Relaxed structures from a DFT study of O on Si's site at the Frank partial of interstitial type in Si (Fd-3m)

They can include metastable forms and reference structures, such as a clean host or a free molecule. Learned potentials proposed many of the starting structures, and made any amorphous part.

The defect in the dipole's cell (OSi623, charge +2, net moment 0.2 μB), relaxed in r2SCAN:
624
Lattice="20.0514 -20.3168 -0.0005 20.2121 20.3168 -0.0013 0 0 15.3992" pbc="T T T"
Si 25.362 -12.389 0.022
Si 18.652 -9.752 0.023
Si 14.12 -9.17 0.014
Si 20.901 -9.005 0.039
Si 14.137 -6.775 0.048
Si 30.079 3.965 0.024
Si 30.058 6.434 0.023
Si 25.572 6.778 0.036
Si 18.797 9.026 0.034
Si 25.585 9.172 0.001
Si 21.047 9.772 0.013
Si 14.326 12.418 0.018
Si 25.374 -10.045 0.054
Si 27.66 -9.518 0.093
Si 27.651 -7.135 0.1
Si 20.924 -6.654 0.074
Si 29.914 -6.555 0.104
Si 23.203 -5.968 0.087
Si 16.37 -5.897 0.067
Si 29.93 -4.157 0.128
Si 23.246 -3.592 0.121
Si 16.384 -3.517 0.114
Si 25.534 -2.889 0.134
Si 11.801 -2.815 0.121
Si 18.663 -2.735 0.118
Si 21.046 2.752 0.115
Si 27.924 2.793 0.087
Si 23.327 3.529 0.103
Si 16.456 3.608 0.131
Si 23.336 5.91 0.058
Si 16.497 5.985 0.091
Si 9.778 6.563 0.127
Si 18.776 6.673 0.07
Si 12.044 7.145 0.11
Si 12.036 9.529 0.09
Si 14.319 10.068 0.053
Si 25.541 -0.47 0.221
Si 18.719 -0.363 0.179
Si 20.998 0.38 0.172
Si 14.169 2.897 0.161
Si 9.762 4.163 0.176
Si 27.824 0.309 0.278
Si 14.178 0.475 0.273
Si 11.916 -0.296 0.425
Si 8.298 -1.344 1.476
Si 6.01 -1.138 1.605
Si 33.606 -1.019 1.684
Si 5.953 1.125 1.668
Si 3.843 1.96 1.749
Si 37.804 1.995 1.746
Si 22.08 18.35 1.738
Si 19.74 -19.139 1.758
Si 6.385 -4.776 1.842
Si 8.502 -3.641 1.842
Si 35.749 -1.871 1.765
Si 33.563 1.255 1.77
Si 22.126 16.008 1.837
Si 19.932 19.166 1.758
Si 24.122 -16.057 1.878
Si 17.572 -15.981 1.855
Si 19.769 -15.192 1.868
Si 13.093 -13.21 1.899
Si 26.445 -13.248 1.946
Si 19.764 -12.859 1.906
Si 15.277 -12.231 1.908
Si 22 -12.13 1.924
Si 15.279 -9.872 1.936
Si 10.812 -9.581 1.899
Si 10.859 -7.199 1.893
Si 33.305 -4.7 1.898
Si 35.592 -4.191 1.872
Si 6.368 4.742 1.904
Si 33.367 4.773 1.883
Si 28.858 7.18 1.89
Si 22.196 9.03 1.941
Si 28.9 9.569 1.892
Si 24.425 9.883 1.921
Si 17.7 12.164 1.915
Si 24.431 12.242 1.886
Si 19.936 12.887 1.894
Si 26.616 13.213 1.868
Si 13.241 13.282 1.944
Si 19.929 15.22 1.853
Si 28.741 -10.435 2.021
Si 22.022 -9.792 1.96
Si 24.301 -9.162 1.98
Si 17.507 -9.013 1.952
Si 30.993 -7.484 2.018
Si 24.328 -6.792 2.008
Si 17.522 -6.651 1.988
Si 26.616 -6.163 2.025
Si 12.979 -6.033 1.974
Si 19.784 -5.876 2.002
Si 26.675 -3.738 2.047
Si 12.969 -3.596 2.036
Si 19.817 -3.513 2.038
Si 22.107 -2.784 2.048
Si 15.23 -2.735 2.046
Si 24.49 2.745 2.029
Si 19.89 3.532 2.035
Si 31.352 3.455 1.96
Si 26.758 3.591 2.009
Si 19.919 5.896 1.997
Si 26.733 6.03 1.959
Si 13.11 6.21 2.039
Si 22.183 6.668 1.978
Si 15.39 6.833 2.013
Si 8.699 7.5 2.037
Si 15.408 9.198 1.978
Si 17.683 9.826 1.955
Si 10.956 10.45 2.017
Si 28.972 -3.059 2.071
Si 22.15 -0.408 2.098
Si 24.429 0.348 2.133
Si 17.577 0.425 2.111
O 31.855 1.685 2.137
Si 17.601 2.802 2.057
Si 10.795 3.156 2.135
Si 13.075 3.802 2.077
Si 29.006 -0.54 2.237
Si 15.308 -0.339 2.17
Si 10.877 0.718 2.424
Si 31.003 0.419 3.226
Si 8.825 -0.073 3.339
Si 5.031 -1.929 3.552
Si 32.455 -1.472 3.636
Si 7.153 1.594 3.588
Si 34.734 1.977 3.624
Si 20.753 -18.335 3.692
Si 2.874 -1.158 3.654
Si 36.832 -1.13 3.673
Si 2.84 1.157 3.673
Si 36.865 1.178 3.683
Si 18.917 18.354 3.681
Si 20.839 -15.993 3.788
Si 23.057 -15.255 3.806
Si 16.51 -15.202 3.797
Si 16.452 -12.884 3.829
Si 23.085 -12.94 3.846
Si 18.663 -12.082 3.838
Si 11.96 -10.229 3.826
Si 9.709 -6.546 3.806
Si 5.181 -4.221 3.757
Si 9.728 -4.154 3.79
Si 32.223 -3.802 3.807
Si 7.446 3.881 3.825
Si 30.023 4.107 3.81
Si 34.563 4.262 3.808
Si 30.019 6.523 3.79
Si 32.132 7.721 3.815
Si 25.585 9.172 3.847
Si 27.748 10.233 3.815
Si 21.049 12.114 3.822
Si 27.789 12.601 3.796
Si 23.263 12.918 3.807
Si 16.608 12.978 3.831
Si 23.223 15.24 3.767
Si 16.629 15.298 3.788
Si 18.854 16.013 3.775
Si 25.365 -12.384 3.87
Si 25.379 -10.038 3.902
Si 18.661 -9.744 3.873
Si 27.663 -9.508 3.94
Si 14.121 -9.162 3.862
Si 20.909 -8.996 3.888
Si 27.657 -7.121 3.948
Si 14.137 -6.769 3.896
Si 20.932 -6.646 3.921
Si 29.919 -6.535 3.949
Si 23.213 -5.958 3.935
Si 16.372 -5.894 3.916
Si 23.329 3.53 3.946
Si 23.336 5.91 3.904
Si 16.497 5.985 3.94
Si 18.777 6.673 3.919
Si 25.572 6.778 3.879
Si 18.798 9.026 3.881
Si 12.037 9.53 3.939
Si 21.047 9.772 3.862
Si 14.321 10.065 3.899
Si 14.33 12.412 3.861
Si 29.925 -4.129 3.979
Si 23.26 -3.583 3.965
Si 16.385 -3.514 3.963
Si 25.553 -2.879 3.982
Si 11.8 -2.815 3.97
Si 18.664 -2.734 3.967
Si 18.722 -0.362 4.025
Si 21.003 0.38 4.014
Si 21.047 2.752 3.961
Si 27.922 2.826 3.955
Si 14.169 2.896 4.01
Si 16.456 3.608 3.979
Si 9.762 4.163 4.026
Si 9.778 6.563 3.976
Si 12.044 7.145 3.96
Si 25.595 -0.465 4.066
Si 14.177 0.475 4.121
Si 27.882 0.324 4.165
Si 11.914 -0.296 4.274
Si 8.296 -1.344 5.327
Si 31.457 1.447 5.355
Si 6.007 -1.14 5.457
Si 33.742 -1.078 5.531
Si 5.949 1.124 5.519
Si 33.733 1.183 5.509
Si 19.762 -19.144 5.625
Si 35.842 -1.934 5.601
Si 3.839 1.959 5.601
Si 37.836 1.996 5.626
Si 22.078 18.348 5.588
Si 19.929 19.161 5.607
Si 24.122 -16.057 5.728
Si 17.586 -15.981 5.716
Si 19.777 -15.192 5.723
Si 13.099 -13.177 5.74
Si 10.811 -9.577 5.748
Si 10.858 -7.196 5.742
Si 6.386 -4.776 5.691
Si 33.322 -4.695 5.727
Si 35.622 -4.234 5.719
Si 8.502 -3.64 5.692
Si 33.339 4.821 5.724
Si 28.859 7.184 5.73
Si 28.899 9.572 5.735
Si 24.431 12.241 5.735
Si 19.938 12.885 5.745
Si 26.616 13.213 5.716
Si 19.932 15.217 5.705
Si 22.129 16.006 5.687
Si 26.446 -13.246 5.795
Si 19.766 -12.861 5.759
Si 15.282 -12.211 5.754
Si 22 -12.135 5.775
Si 15.283 -9.858 5.785
Si 22.017 -9.799 5.811
Si 24.292 -9.174 5.829
Si 17.511 -9.006 5.801
Si 17.526 -6.645 5.837
Si 12.979 -6.031 5.823
Si 19.789 -5.872 5.849
Si 31.221 3.715 5.756
Si 6.368 4.742 5.753
Si 19.92 5.896 5.845
Si 26.728 6.045 5.81
Si 22.183 6.669 5.826
Si 22.197 9.031 5.789
Si 15.409 9.198 5.826
Si 17.684 9.828 5.802
Si 24.426 9.883 5.769
Si 17.7 12.166 5.76
Si 13.246 13.285 5.777
Si 28.742 -10.432 5.868
Si 30.997 -7.476 5.863
Si 24.311 -6.81 5.858
Si 26.592 -6.194 5.878
Si 26.628 -3.787 5.905
Si 12.969 -3.594 5.885
Si 19.822 -3.509 5.885
Si 28.904 -3.139 5.944
Si 22.113 -2.78 5.893
Si 15.229 -2.734 5.894
Si 22.16 -0.405 5.936
Si 17.601 2.802 5.905
Si 24.485 2.751 5.877
Si 19.891 3.532 5.882
Si 26.743 3.614 5.866
Si 13.075 3.801 5.926
Si 13.11 6.209 5.888
Si 15.391 6.832 5.862
Si 8.699 7.502 5.885
Si 10.957 10.456 5.864
Si 15.308 -0.338 6.017
Si 17.576 0.425 5.957
Si 24.441 0.354 5.968
Si 10.794 3.155 5.984
Si 28.844 -0.698 6.198
Si 10.874 0.717 6.275
Si 30.876 0.088 7.138
Si 8.821 -0.074 7.191
Si 5.03 -1.935 7.405
Si 32.539 -1.571 7.442
Si 7.146 1.592 7.441
Si 2.873 -1.162 7.507
Si 36.838 -1.135 7.53
Si 2.848 1.153 7.533
Si 36.823 1.179 7.534
Si 34.68 1.968 7.461
Si 18.923 18.356 7.542
Si 20.764 -18.34 7.559
Si 20.843 -15.997 7.642
Si 16.486 -15.211 7.64
Si 5.185 -4.227 7.611
Si 9.727 -4.153 7.641
Si 34.531 4.256 7.64
Si 27.789 12.602 7.645
Si 23.225 15.238 7.618
Si 16.639 15.278 7.646
Si 18.858 16.014 7.626
Si 23.059 -15.258 7.659
Si 16.443 -12.891 7.675
Si 23.084 -12.943 7.698
Si 25.364 -12.388 7.721
Si 18.655 -12.088 7.687
Si 11.959 -10.223 7.678
Si 18.655 -9.748 7.723
Si 14.12 -9.157 7.711
Si 20.903 -9.002 7.738
Si 14.137 -6.766 7.746
Si 9.708 -6.545 7.657
Si 32.246 -3.86 7.657
Si 7.445 3.88 7.675
Si 29.961 4.192 7.675
Si 29.991 6.573 7.67
Si 25.569 6.786 7.733
Si 32.127 7.732 7.664
Si 18.799 9.027 7.73
Si 25.584 9.177 7.699
Si 21.05 9.771 7.713
Si 14.32 10.066 7.746
Si 27.749 10.233 7.664
Si 21.051 12.112 7.674
Si 14.33 12.415 7.705
Si 23.266 12.916 7.658
Si 16.612 12.964 7.686
Si 25.375 -10.044 7.752
Si 27.661 -9.516 7.79
Si 27.653 -7.133 7.799
Si 20.925 -6.651 7.772
Si 29.918 -6.552 7.804
Si 23.203 -5.966 7.786
Si 16.372 -5.893 7.765
Si 29.934 -4.154 7.836
Si 23.245 -3.59 7.818
Si 16.385 -3.513 7.811
Si 25.531 -2.884 7.837
Si 11.8 -2.815 7.82
Si 18.665 -2.733 7.813
Si 21.044 2.754 7.81
Si 27.902 2.833 7.802
Si 23.324 3.532 7.796
Si 16.458 3.608 7.829
Si 23.334 5.913 7.754
Si 16.499 5.985 7.79
Si 9.777 6.562 7.824
Si 18.779 6.674 7.768
Si 12.043 7.144 7.808
Si 12.037 9.528 7.785
Si 25.532 -0.462 7.935
Si 18.721 -0.361 7.869
Si 21.001 0.381 7.854
Si 14.17 2.897 7.859
Si 9.761 4.162 7.875
Si 14.179 0.475 7.97
Si 11.917 -0.296 8.123
Si 27.792 0.313 8.051
Si 31.383 1.366 9.136
Si 8.294 -1.347 9.179
Si 6.005 -1.14 9.309
Si 33.665 1.158 9.335
Si 33.728 -1.104 9.381
Si 5.946 1.123 9.377
Si 22.077 18.348 9.445
Si 19.741 -19.144 9.48
Si 6.388 -4.785 9.547
Si 8.503 -3.645 9.545
Si 35.835 -1.941 9.453
Si 3.833 1.955 9.465
Si 37.807 1.988 9.476
Si 22.13 16.006 9.538
Si 19.928 19.161 9.468
Si 24.122 -16.061 9.581
Si 17.572 -15.987 9.558
Si 19.767 -15.198 9.57
Si 26.443 -13.25 9.645
Si 13.088 -13.194 9.584
Si 19.759 -12.867 9.608
Si 15.271 -12.221 9.601
Si 21.994 -12.14 9.625
Si 15.277 -9.866 9.633
Si 10.81 -9.571 9.6
Si 10.858 -7.193 9.594
Si 33.323 -4.725 9.586
Si 35.62 -4.243 9.569
Si 31.2 3.654 9.556
Si 6.368 4.739 9.604
Si 33.312 4.798 9.562
Si 28.837 7.217 9.602
Si 22.199 9.031 9.643
Si 28.89 9.592 9.599
Si 24.429 9.883 9.625
Si 17.702 12.159 9.615
Si 24.432 12.241 9.589
Si 19.939 12.885 9.596
Si 26.623 13.2 9.576
Si 13.248 13.263 9.633
Si 19.933 15.216 9.556
Si 28.739 -10.441 9.718
Si 22.011 -9.805 9.66
Si 24.286 -9.182 9.679
Si 17.504 -9.012 9.65
Si 30.997 -7.496 9.712
Si 24.304 -6.819 9.707
Si 17.519 -6.651 9.687
Si 26.584 -6.205 9.726
Si 12.979 -6.029 9.674
Si 19.78 -5.878 9.699
Si 12.97 -3.593 9.735
Si 19.811 -3.515 9.735
Si 22.097 -2.786 9.744
Si 15.231 -2.733 9.744
Si 24.47 2.749 9.73
Si 19.892 3.533 9.734
Si 26.729 3.61 9.716
Si 19.921 5.898 9.698
Si 26.721 6.047 9.664
Si 13.11 6.21 9.737
Si 22.186 6.669 9.68
Si 15.391 6.832 9.711
Si 8.698 7.495 9.735
Si 15.409 9.198 9.674
Si 17.686 9.823 9.654
Si 10.956 10.441 9.713
Si 26.616 -3.8 9.75
Si 28.894 -3.16 9.788
Si 22.12 -0.41 9.791
Si 17.581 0.426 9.806
Si 24.38 0.352 9.825
Si 17.602 2.803 9.756
Si 10.796 3.155 9.834
Si 13.076 3.802 9.775
Si 15.311 -0.337 9.867
Si 28.815 -0.721 10.038
Si 10.88 0.716 10.123
Si 8.829 -0.075 11.038
Si 30.843 0.082 10.988
Si 5.026 -1.931 11.257
Si 32.508 -1.577 11.289
Si 7.159 1.592 11.287
Si 34.616 1.946 11.298
Si 20.727 -18.343 11.422
Si 2.867 -1.16 11.363
Si 36.818 -1.136 11.385
Si 2.821 1.155 11.392
Si 36.773 1.177 11.383
Si 18.908 18.358 11.398
Si 20.834 -16 11.49
Si 23.053 -15.262 11.507
Si 16.473 -15.221 11.483
Si 16.434 -12.9 11.521
Si 23.078 -12.948 11.547
Si 18.647 -12.095 11.535
Si 11.958 -10.227 11.526
Si 9.711 -6.551 11.513
Si 5.18 -4.223 11.46
Si 9.73 -4.157 11.493
Si 32.234 -3.87 11.505
Si 7.447 3.881 11.525
Si 29.966 4.162 11.497
Si 34.517 4.24 11.473
Si 29.997 6.551 11.509
Si 32.124 7.727 11.506
Si 27.759 10.216 11.544
Si 21.048 12.114 11.526
Si 27.795 12.589 11.513
Si 23.263 12.918 11.51
Si 16.612 12.963 11.538
Si 23.221 15.241 11.471
Si 16.639 15.278 11.495
Si 18.856 16.015 11.476
Si 25.359 -12.394 11.571
Si 25.369 -10.051 11.602
Si 18.649 -9.755 11.572
Si 27.655 -9.526 11.639
Si 14.119 -9.16 11.561
Si 20.897 -9.009 11.588
Si 27.645 -7.146 11.647
Si 14.136 -6.769 11.596
Si 20.917 -6.658 11.621
Si 29.913 -6.574 11.648
Si 23.194 -5.976 11.635
Si 16.37 -5.895 11.616
Si 27.895 2.818 11.645
Si 23.337 5.912 11.611
Si 16.497 5.987 11.641
Si 18.777 6.675 11.62
Si 25.574 6.782 11.592
Si 18.797 9.027 11.585
Si 25.587 9.173 11.555
Si 12.037 9.526 11.638
Si 21.048 9.772 11.564
Si 14.322 10.059 11.599
Si 14.332 12.404 11.56
Si 29.922 -4.183 11.674
Si 23.232 -3.6 11.665
Si 16.384 -3.515 11.663
Si 25.515 -2.901 11.682
Si 11.802 -2.816 11.671
Si 18.663 -2.735 11.667
Si 18.715 -0.362 11.727
Si 20.991 0.381 11.717
Si 21.043 2.753 11.664
Si 14.17 2.897 11.71
Si 23.324 3.532 11.654
Si 16.457 3.609 11.679
Si 9.763 4.162 11.725
Si 9.777 6.561 11.676
Si 12.044 7.143 11.659
Si 25.487 -0.478 11.767
Si 14.181 0.475 11.821
Si 27.73 0.289 11.861
Si 11.919 -0.297 11.973
Si 8.301 -1.345 13.026
Si 31.312 1.347 12.994
Si 6.012 -1.139 13.154
Si 33.685 -1.102 13.236
Si 5.957 1.124 13.217
Si 33.596 1.156 13.19
Si 19.684 -19.142 13.345
Si 35.803 -1.933 13.309
Si 3.848 1.959 13.3
Si 37.73 1.982 13.348
Si 22.065 18.353 13.298
Si 19.911 19.164 13.324
Si 24.122 -16.057 13.429
Si 17.561 -15.992 13.402
Si 19.759 -15.204 13.417
Si 13.085 -13.196 13.427
Si 15.269 -12.224 13.449
Si 10.86 -7.206 13.448
Si 6.385 -4.775 13.394
Si 33.326 -4.726 13.427
Si 35.618 -4.237 13.414
Si 8.503 -3.641 13.393
Si 31.206 3.639 13.388
Si 33.311 4.799 13.398
Si 24.431 12.241 13.438
Si 19.935 12.889 13.448
Si 26.615 13.214 13.422
Si 19.925 15.222 13.41
Si 22.122 16.01 13.39
Si 26.444 -13.248 13.495
Si 19.751 -12.873 13.457
Si 21.986 -12.148 13.474
Si 15.277 -9.868 13.483
Si 22.002 -9.814 13.51
Si 10.815 -9.591 13.458
Si 24.276 -9.195 13.529
Si 17.505 -9.013 13.501
Si 17.521 -6.652 13.537
Si 12.979 -6.036 13.526
Si 6.368 4.741 13.454
Si 19.919 5.896 13.548
Si 26.736 6.033 13.519
Si 22.182 6.668 13.53
Si 28.89 7.131 13.49
Si 22.196 9.031 13.492
Si 15.408 9.2 13.529
Si 28.914 9.535 13.473
Si 17.683 9.829 13.508
Si 24.425 9.883 13.474
Si 17.697 12.168 13.472
Si 13.247 13.263 13.483
Si 28.739 -10.437 13.57
Si 30.995 -7.491 13.566
Si 24.287 -6.837 13.557
Si 26.562 -6.236 13.575
Si 19.783 -5.878 13.551
Si 26.578 -3.845 13.597
Si 12.969 -3.597 13.587
Si 19.815 -3.514 13.588
Si 28.843 -3.235 13.616
Si 22.103 -2.786 13.598
Si 15.23 -2.735 13.596
Si 22.13 -0.41 13.648
Si 24.482 2.746 13.584
Si 17.6 2.802 13.607
Si 19.89 3.532 13.587
Si 26.746 3.603 13.567
Si 13.076 3.802 13.626
Si 13.11 6.21 13.588
Si 15.39 6.834 13.564
Si 8.698 7.498 13.586
Si 10.956 10.445 13.566
Si 15.309 -0.339 13.72
Si 17.577 0.425 13.661
Si 24.398 0.351 13.684
Si 10.796 3.156 13.684
Si 28.716 -0.829 13.771
Si 10.88 0.717 13.973
Si 30.695 -0.1 14.678
Si 8.828 -0.074 14.888
Si 5.033 -1.93 15.101
Si 32.458 -1.58 15.146
Si 7.157 1.594 15.137
Si 20.757 -18.337 15.241
Si 2.877 -1.158 15.205
Si 36.789 -1.124 15.239
Si 2.844 1.156 15.223
Si 34.482 1.974 15.179
Si 20.836 -15.996 15.337
Si 16.484 -15.216 15.331
Si 5.181 -4.221 15.308
Si 9.729 -4.154 15.341
Si 32.243 -3.878 15.348
Si 36.675 1.186 15.273
Si 34.52 4.265 15.315
Si 27.79 12.601 15.348
Si 23.222 15.241 15.318
Si 18.843 16.023 15.33
Si 18.886 18.369 15.254
Si 23.054 -15.258 15.356
Si 16.435 -12.896 15.372
Si 23.082 -12.943 15.396
Si 18.648 -12.092 15.386
Si 11.963 -10.248 15.383
Si 9.709 -6.547 15.358
Si 7.447 3.882 15.375
Si 32.138 7.694 15.371
Si 27.748 10.232 15.372
Si 21.048 12.113 15.374
Si 23.262 12.919 15.358
Si 16.604 12.979 15.395
Si 16.622 15.3 15.357
